According to HSE, complex of one oxygen vacancy and 2 fluorine atoms near the a-Al2O3/a-InGaZnO4 interface (0.4 Å into the a-Al2O3 from interface 2) (remark: one site in one model) has a spin-only total magnetic moment of the supercell, charge state 0 of 0.00 μB. According to HSE, a near-interface O vacancy with 2 N substituting for 2 adjacent O in model 2 of a-SiO2 on a-InGaZnO4 (0.5 Å into the a-InGaZnO4 from interface 1) (remark: one site in one model) has a spin-only total magnetic moment of the supercell, charge state +1 of 1 μB and a max. Hirshfeld spin per atom (N, q = +1) of 0.76 μB. According to HSE, As on Se's site in free-standing monolayer 2H-MoSe2 (remark: the spin is unsure; such sites, shapes and spins missed their lab check) has an overall spin moment when the charge is +1 of 2 μB. At the HSE level, a regular Si-Si bond with added H near the interface of SiO2 on Si(001) (0.2 Å into the a-SiO2 from interface 2) (remark: one site in one model; the passivant doesn't stay bonded at the defect; the defect moves or rebonds away from this site) shows a spin-only total magnetic moment of the supercell, charge state 0 of 1 μB, a H–Si bond length, the shortest bond of the H atom, in charge state 0 of 1.485 angstrom, an IAO charge of the H atom, charge state 0 of -0.11 e and a max. Hirshfeld spin per atom (Si, q = 0) of 0.55 μB. According to HSE, H interstitial near the amorphous HfO2/amorphous InGa3Zn2O8 interface (depth of 3.4 Å in amorphous HfO2 from interface 2, 1 O neighbor(s) in charge state +1, 2 Hf neighbor(s) in charge state -1) (remark: one site in one model) has a spin-only total magnetic moment of the supercell, charge state -1 of 0.00 μB, a H–Hf bond length, the shortest bond of the H atom, in charge state -1 of 1.95 angstrom and an IAO charge of the H atom, charge state -1 of -0.26 e. At the HSE level, an O vacancy close to the interface of polar 4H-SiC surfaces with nitrided SiO2 (nitrided SiO2/4H-SiC(000-1) interface 2 (C face), 5.4 Å into the a-SiO2, site coordinated by 2 Si) (remark: one site in one model) shows a spin-only total magnetic moment of the supercell, charge state +1 of 1 μB, a shortest distance between Si atoms on opposite sides of the vacancy, charge state +1 of 3.89 angstrom and a max. Hirshfeld spin per atom (Si, q = +1) of 0.68 μB. At the HSE level, free-standing 2H-MoTe2 monolayer with an adsorbed Cu atom (remark: the same atoms are lower as another defect; such sites, shapes and spins missed their lab check) shows an overall spin moment when the charge is +1 of 0.0 μB, a shortest Cu–Te bond length, charge state +1 of 2.49 angstrom, a z(Cu) − z(outer atomic plane), charge state q = +1 of 1.23 angstrom, a Bader (QTAIM) charge of the Cu atom, q = +1 of 0.29 e, an overall spin moment when the charge is 0 of 1 μB and a shortest Cu–Te bond length, charge state 0 of 2.51 angstrom. According to HSE, V_O defect in the interface region of Si4O5N2 on Si(001) (d = 0.6 Å into Si from interface 2, 2 bonded Si neighbours) (remark: one site in one model) has a spin-only total magnetic moment of the supercell, charge state 0 of 0.00 μB and a shortest distance between Si atoms on opposite sides of the vacancy, charge state 0 of 2.38 angstrom. At the HSE level, Cl on Se's site beside a vacancy of Se in the same plane in free-standing monolayer 2H-WSe2 (remark: such sites, shapes and spins missed their lab check) shows an overall spin moment when the charge is +1 of 0.0 μB, a shortest Cl–W bond length, charge state +1 of 2.43 angstrom, a Bader (QTAIM) charge of the Cl atom, q = +1 of -0.59 e, an overall spin moment when the charge is 0 of 1 μB, a shortest Cl–W bond length, charge state 0 of 2.45 angstrom and a Bader (QTAIM) charge of the Cl atom, q = 0 of -0.60 e. At the HSE level, an O vacancy with added 2 F near the interface of amorphous Al2O3 on amorphous In3GaZn2O8 (0.6 Å into the amorphous In3GaZn2O8 from interface 2) (remark: one site in one model) shows a spin-only total magnetic moment of the supercell, charge state 0 of 0.00 μB. At the HSE level, complex of one oxygen vacancy and 2 hydrogen atoms near the a-Al2O3/a-InGaZn4O7 interface (6.4 Å into the a-InGaZn4O7 from interface 1) (remark: one site in one model) shows a spin-only total magnetic moment of the supercell, charge state +1 of 1 μB and a max. Hirshfeld spin per atom (In, q = +1) of 0.32 μB. At the HSE level, a Si vacancy near the interface of pseudomorphic Si0.5Ge0.5 on Si(001) (d = 3.4 Å into Si from interface 1, 4 bonded Si neighbours) (remark: one site in one model) shows a spin-only total magnetic moment of the supercell, charge state +1 of 1 μB, a shortest distance between Si atoms on opposite sides of the vacancy, charge state +1 of 3.08 angstrom and a max. Hirshfeld spin per atom (Si, q = +1) of 0.45 μB.